Computed values

Task: estimate the r²SCAN result for Al2Pt (space group Fm-3m, cubic) (C1 (fluorite) structure, balanced biaxial tensile strain in (110), out-of-plane lattice spacing relaxed).
Answer: biaxial elastic modulus M at small strain 195 GPa

Task: estimate the r2SCAN+rVV10 result for the band of the bend of NH bonded to two Si (the higher in wavenumber of 2 such; 2 modes per cell) at the reacting site before the step O-H* + HfCl4 → O-HfCl3* + HCl on β-Si3N4(0001) with 6.0 OH and 6.0 NH per nm² (1.5 nm² cell) (remark: such values missed their lab check in r2SCAN+rVV10).
Answer: min. harmonic freq. in the band 1188 cm⁻¹, ν̃_harm of the band's highest-wavenumber component 1206 cm⁻¹, band position in the harmonic approximation with the electric vector perpendicular to the surface 1205 cm⁻¹ and ω_harm (E ∥ surface) 1193 cm⁻¹

Q: What does r²SCAN give for substitutional Cl (on Si sites) at the Σ9 (221)[1-10] symmetric tilt grain boundary of cubic fluorite CoSi2 (solute swapped for a Si atom 2.8 Å from the plane of the boundary, one per 1.27 nm² of boundary area) (remark: not checked against measurements)?
A: The segregation energy relative to a substitutional site in bulk CoSi2 (negative = favorable segregation) is -0.20 eV.

Task: estimate the RPBE//r2SCAN+rVV10 result for the reaction Hf(HCOO)* + F* + HCOOH(g) → Hf(HCOO)2* + HF(g) at the added Hf atom (originally bonded to 6 F) on HfF4(100) slab with one more HfF4 unit (surface unit cell of 1.52 nm²) (remark: not checked against measurements).
Answer: energy of reaction for ligand uptake 0.11 eV

Task: estimate the binary-encounter-Bethe (BEB) theory on Hartree-Fock orbitals with an ωB97M-V threshold result for gaseous ReO3Me (name: methyltrioxorhenium) (remark: not checked against measurements).
Answer: total electron impact ionisation cross-section at 12 eV 0.00908 Å², total electron impact ionisation cross-section at 15 eV 0.620 Å² and total electron impact ionisation cross-section at 20 eV 2.43 Å²

Q: What does r2SCAN-D4//ωB97X-D3(BJ) give for the gas-phase oxidative addition Ru(acac)2(CO) + HI → RuH(acac)2I(CO) (acac: acetylacetonate) (remark: the same calculation in ωB97M-V missed its lab check on transition metals' reaction enthalpies; a species has a lower, rearranged form)?
A: The Δ_rH(298 K) is -30.1 kJ mol⁻¹.

Q: What does HISS give for the point defect Cd(In) in bixbyite In2O3 (In site with 6 O ligands, mean bond length 2.19 Å, net spin moment 1 μB when the charge is 0 and 0 μB when it is -1)?
A: The mass-weighted displacement ΔQ between charge states 0 and -1 is 1.64 amu^½ Å and the maximum displacement of any atom between the q = 0 and q = -1 geometries is 0.10 Å.

Q: What does RPBE-D3(0) on r2SCAN+rVV10 geometries give for one Br atom on suspended 1H-WSe2 monolayer with a closest-spaced top–bottom pair of Se vacancies (remark: barely checked against measurements)?
A: The E(host) + E(free atom) − E(host + atom) at the lowest-energy site is 2.18 eV, the E_ads(½ Br2) at the deepest site is -1.06 eV and the change in adsorption energy from the pristine sheet to the deepest site, negative if more strongly bound is -1.29 eV.

Task: estimate the PW6B95-D3(BJ)//ωB97X-D3(BJ) result for the reactant complex of the gas-phase protolysis Co(tmeda)Cl2 + (CH3)3CNH2 → Co((CH3)3CNH)(tmeda)Cl + HCl (quartet; tmeda: tetramethylethylenediamine) (remark: not checked against measurements).
Answer: enthalpy relative to the separated reactants at 298 K -56.1 kJ mol⁻¹

Task: estimate the PBEsol at r2SCAN's lattice result for a nearest-neighbor N(i)–N(i) pair in α-GaN (charge +1, C1 symmetry, local vibrational mode: the 2nd highest of 7, shared by the defect's N and N).
Answer: harmonic vibrational frequency 1202 cm⁻¹

Q: What does optB88-vdW on rev-vdW-DF2 geometries give for an ordered monolayer of the amine C18H39N (R-NH2 → RNH2*, R = octadecyl) on adsorbate-free rutile-type SnO2(110) (remark: not checked against measurements; sensitive to the slab's thickness; a small difference, which magnifies errors; at one density or more, not every molecule is bonded to the surface)?
A: The differential reaction energy per molecule from 3.11 to 4.66 molecules/nm² (negative = favorable) is -2.3 eV.

Q: What does HSE06-D3(BJ)//r2SCAN+rVV10 give for a neutral N atom on As's site in pristine GaAs(001) c(4×4)β (surface cell area 1.28 nm²) (remark: r2SCAN+rVV10 missed its lab check)?
A: The 8th-to-top-layer segregation energy (negative if favourable) is 0.89 eV, the segregation energy from the eighth atomic layer to the second atomic layer (a fourfold site next to two anions) (negative if favourable) is 0.41 eV, the segregation energy from the eighth atomic layer to the second atomic layer (a threefold site next to one anion) (negative if favourable) is -0.22 eV, the 8th-to-4th-layer segregation energy (negative if favourable) is -0.72 eV and the segregation energy from the eighth atomic layer to the sixth atomic layer (negative if favourable) is 0.03 eV.

Q: What does HSE give for a nearest-neighbor C(O)–C(O) pair in α-Al2O3 (space group R-3c, rhombohedral) (ground-state configuration in each charge state) (remark: not checked against measurements)?
A: The relaxation volume ΔV_rel of the +2 charge state, Fermi energy at the valence band edge is 11.3 Å3, the relaxation volume of the defect with charge +2, electron chemical potential at the CBM is 27.7 Å3, the linear strain dependence of the formation energy under in-plane biaxial tension on (001), defect charge +2, Fermi level pinned at the valence band edge is -163 meV/%, the strain derivative of the defect formation energy for uniaxial stress along [100] (tensile strain positive), charge state +2, E_F at the VBM, minimum over defect orientations is -86 meV/% and the formation energy change per unit tensile strain under [100] uniaxial stress, highest value over orientations, q = +2, E_F at the valence band maximum is -41 meV/%.

Q: What does HSE06-D3(BJ)//r2SCAN+rVV10 give for the reaction Bi (second layer) + Ge (top layer) → Bi (top layer) + Ge (second layer) (direct exchange between the top two layers; the two bonded atoms swap places directly, with no adatom or vacancy to help) on clean Ge(001)-2x1 (surface cell area 2.56 nm²) (remark: not checked against measurements)?
A: The reaction energy is -0.96 eV.

Task: estimate the LAK with a full core hole on r2SCAN geometries result for an O atom (neighbours In at 2.06 Å (which has 5 O), Zn at 2.10 Å (4 O), Zn at 2.15 Å (5 O), In at 2.29 Å (5 O); 2.8 Å from the defect) at an O vacancy (charge +2; the missing O was bonded to 2 In and 1 Zn; nearest metals Zn at 2.3 Å, In at 2.5 Å, In at 2.9 Å, Zn at 3.2 Å and In at 3.2 Å) in amorphous In-Zn oxide (In:Zn = 5:1) (1 eV broadening, energy scale calibrated to ZnO's measured peak) (remark: such values missed their lab check; a learned potential made the glass).
Answer: photon energy at which the O K-edge absorption cross section first reaches 0.25 Mb 531.10 eV, O K-edge XAS centroid (528–548 eV) 538.27 eV, O K-edge XAS peak position (1st of 3 peaks) 532.9 eV, position of the 2nd of 3 oxygen K-edge absorption peaks 540.1 eV and energy position of peak 3 of 3 in the O K-edge absorption spectrum 545.5 eV

Q: What does r²SCAN give for Be (space group P6_3/mmc, hexagonal) (tensile axis ∥ [10-10], all other σ_ij = 0)?
A: The dilatation at 15% applied strain in tension is 13.6 %, the dilatation at 17.5% applied strain in tension is 15.7 %, the dilatation at 20% applied strain in tension is 17.5 %, the dilatation at 22.5% applied strain in tension is 19.2 %, the dilatation at 25% applied strain in tension is 21.1 % and the dilatation at 27.5% applied strain in tension is 22.8 %.

Task: estimate the ωB97X-D3(BJ) result for the gas-phase In(CH3)F2 + Al(CH3)3 ligand-exchange product complex before dissociation into In(CH3)2F and Al(CH3)2F (singlet spin state).
Answer: entropy difference ΔS vs. free reactants (298 K, 1 bar) -178.4 J/(mol K), F–Al bond length (additional bond between the reactants) 1.80 Å, MBO(F–Al) for the additional bond between reactants 1 and 2 0.66 and Hirshfeld charge of the first reactant fragment 0.05 e

Task: estimate the LC-ωPBE-D3(BJ)/SMD//B3LYP-D4 result for the aqueous cleavage of the Ti-N bond of Ti(OH)3-NHTi(OH)3 (a cluster model of the oxidised surface of a nitride of Ti) by H2SO4 (3 further explicit waters, etchant at 1 mol/L, its parts already together, a path on which the metal first binds the new group) (remark: this method missed its lab check; the metal has fewer neighbors than in many solids, so may react far more easily than its film; the metal may hold too few waters; ωB97M-V's barriers on metals are below measured ones; forms with a further bridge, which can be much lower, were left out).
Answer: largest free energy barrier at 25 °C measured from the reactants or any preceding minimum 36.8 kJ mol⁻¹ and log10 of the per-bond transition state theory rate in s⁻¹ at 25 °C with 1 M preformed etchant complex 6.3

Q: What does r²SCAN give for a nearest-neighbor As(Ga)–B(Ga) pair in cubic AsGa (charge 0, Cs symmetry, local vibrational mode: the highest of 3)?
A: The harmonic vibrational frequency is 521 cm⁻¹, the harmonic frequency calculated in the 64-atom host supercell with one k-point is 546 cm⁻¹ and the harmonic local-mode frequency with boron-10 substituted for the defect's boron-11 atom is 545 cm⁻¹.

Q: What does G0W0@ωB97X-D3(BJ)//ωB97X-D3(BJ) give for gaseous Hf(NCO)3 (name: tris(isocyanato)hafnium) (remark: not checked against measurements)?
A: The binding energy of occupied level 1 counted down from the HOMO, degenerate levels counted once is 7.7 eV, the binding energy of occupied level 2 counted down from the HOMO, degenerate levels counted once is 11.4 eV, the binding energy of occupied level 3 counted down from the HOMO, degenerate levels counted once is 11.7 eV, the binding energy of occupied level 4 counted down from the HOMO, degenerate levels counted once is 16.1 eV, the binding energy of occupied level 5 counted down from the HOMO, degenerate levels counted once is 16.2 eV and the binding energy of occupied level 6 counted down from the HOMO, degenerate levels counted once is 16.4 eV.

Q: What does HSE give for interstitial H near the interface of amorphous SiO2 on β-Ga2O3(-201) (0.1 Å into the β-Ga2O3 from interface 2, bonded to 1 O at charge +1, bonded to 1 Ga at charge -1) (remark: one site in one model; one charge is only metastable; the H stays a proton, with its electrons on the stack's own atoms; this method missed its lab check)?
A: The defect transition energy (+1/0) measured upward from the top of the β-Ga2O3 valence band is 5.39 eV, the transition level below conduction band of β-Ga2O3 (+1/0) is -1.20 eV, the thermodynamic transition level ε(+1/0) relative to the valence band maximum of amorphous SiO2 is 5.76 eV and the (+1/0) charge transition level below the CBM of amorphous SiO2 is 1.72 eV.

Task: estimate the harmonic transition-state theory on r2SCAN+rVV10//rev-vdW-DF2 result for SiH2I2(ads) → SiHI2(ads) + H(ads) over I-precovered (5.1 per nm²) Ru/Si-terminated RuSi(110) of the CsCl type (0.97 nm² surface supercell) (remark: the same calculation in rev-vdW-DF2 missed its lab check on clean surfaces' barriers).
Answer: lg(k_fwd/s⁻¹) at 200 °C 7.1, lg(k_fwd/s⁻¹) at 300 °C 8.1, lg(k_fwd/s⁻¹) at 400 °C 8.8 and log10(reaction probability per collision from the gas) at 300 °C, site blocking by the layer ignored -4.6

Q: What does r²SCAN give for C substituting for Al at an a-type threading edge dislocation (TED) in AlN (space group P6_3mc, hexagonal) (Burgers vector 1/3⟨11-20⟩, line along [0001], glide plane (1-100), core structure: 4 ring, one defect per 10.0 Å of line)?
A: The d_min(C–X) in bulk, X = any neighboring atom, charge state +1 is 1.57 Å and the net charge on the carbon atom from Löwdin population analysis, for the bulk defect with total charge +1 is 0.46 e.

Task: estimate the r2SCAN ΔSCF on r2SCAN+rVV10 geometries result for a C atom (in C7H12NOZr; bonded to 3 H and N; one of 2 alike) of the adsorbed product of the step O-Zr(C5H5)(NMe2)2* + H2O → O-Zr(C5H5)(NMe2)(OH)* + HNMe2 (earlier: ZrCp(NMe2)3 binds at O-H and loses NMe2 as HNMe2) on SiO2(101) (α-cristobalite, single SiOH: 4.9 nm⁻²) (0.61 nm⁻² coverage) (remark: not checked against measurements; the product may have lower forms).
Answer: carbon 1s binding energy minus that of carbon bonded to 3 hydrogen atoms and one nitrogen atom in gaseous ZrCp(NMe2)3 0.26 eV

Task: estimate the rev-vdW-DF2 result for the band of the bend of OH bonded to Al and Zn (the lower in wavenumber of 2 such; one mode per cell) at the reacting site after the step O-AlCl2* + H2O → O-AlCl(OH)* + HCl (earlier: AlCl3 monomer binds at O-H and loses Cl as HCl) on a-InGaZnO4 terminated by OH at an areal density of 6.9 nm⁻² (1.2 nm² supercell) (remark: not checked against measurements; one small patch, and a learned potential made the glass; the product may have lower forms).
Answer: I_IR per cell (E ⊥ surface) 1.5 km/mol

Q: What does r2SCAN on HSE06 geometries give for a nearest-neighbor Cl(O)–La(Zr) pair in monoclinic O2Zr (space group P2_1/c, monoclinic) (charge -1, spin 1/2, on the O site with 3 Zr at a mean 2.09 Å, about C1 symmetry, nucleus: Zr with 7 O at 2.05 to 2.28 Å, 5.57 Å from the atom with the most spin) (remark: hardly checked against measurements for such a metal; the orbital term is left out, and may be large; the isotropic part lacks core polarization; in a test radical the isotropic part was over 25% off the all-electron value)?
A: The Zr-91 spin-dipolar hyperfine constant A_dip (A∥ = A_iso + 2A_dip) is 0.34 MHz.

Q: What does r2SCAN+rVV10//rev-vdW-DF2 give for SiH2Cl adsorbed on Si-terminated Mo3Si(110) precovered with 8.9 Cl per nm² (1.35 nm² cell) (remark: the same calculation in rev-vdW-DF2 missed its lab check on clean surfaces)?
A: The formation energy referenced to gas-phase SiH4, HCl and H2 is -0.07 eV and the change in adsorbate binding energy from the clean surface (positive = weakened, negative = strengthened) is 1.94 eV.

Task: estimate the rev-vdW-DF2 result for the reaction HfH(NH2)CpCl2* → Hf(NH2)CpCl2* + H* on Hf/N-terminated HfN(100) (remark: this method puts whole depositions too far uphill).
Answer: reaction energy with each species adsorbed separately 0.30 eV

Q: What does RPBE at r2SCAN's lattice give for a nearest-neighbor Sn(Ge)–F(i) pair in zincblende Si0.5Ge0.5 (space group F-43m, cubic) (an ordered alloy, charge +1, C1 but nearly Cs symmetry, local vibrational mode: the 3rd highest of 5 found about its light atoms, mostly of atoms other than the defect's F) (remark: the defect has a further local mode, which wasn't calculated)?
A: The harmonic frequency calculated in the 64-atom host supercell with one k-point is 424 cm⁻¹.

Task: estimate the r²SCAN result for polar orthorhombic (Pca21) HfO2 with Ce on 12.5% of the cation sites (clamped to the polar phase's (111) plane at 0% biaxial strain, in its own lowest orientation, one quasi-random Hf28Ce4O64 cell) (remark: not checked against measurements).
Answer: ΔE relative to the polar Pca2_1 film 0.0 meV per formula unit

Task: estimate the LC-ωPBE-D3(BJ)/SMD//B3LYP-D4 result for the aqueous cleavage of the Hf-N bond of Hf(OH)3-NHHf(OH)3 (a cluster model of the oxidised surface of a nitride of Hf) by F⁻ (3 further explicit waters, etchant at 1 mol/L, a path on which the metal first binds the new group) (remark: this method missed its lab check; the metal has fewer neighbors than in many solids, so may react far more easily than its film; the metal may hold too few waters; ωB97M-V's barriers on metals are below measured ones; forms with a further bridge, which can be much lower, were left out).
Answer: largest free energy barrier at 25 °C measured from the reactants or any preceding minimum 66.0 kJ mol⁻¹ and log10 k (Eyring, per bond, k in s⁻¹, 25 °C, 1 M etchant) 1.2

Q: What does r2SCAN+rVV10//rev-vdW-DF2 give for SiH3SiH2 on NiSi(111) with mixed Ni/Si termination and an iPr-dad precoverage of 0.6 per nm² (1.54 nm² cell, iPr-dad: 1,4-diisopropyl-1,4-diazabutadiene) (remark: the same calculation in rev-vdW-DF2 missed its lab check on clean surfaces)?
A: The E_form using SiH4 gas and H2 gas as references is -1.12 eV.